Q: What does SevenNet-0 (machine-learned potential) give for a neutral Ga monovacancy (V_{Ga}) (site 1 of 2) in ScInGaN3 (C2, No. 5) (36-atom cell, from the pure elements)?
A: The ΔEf is 1.9 eV.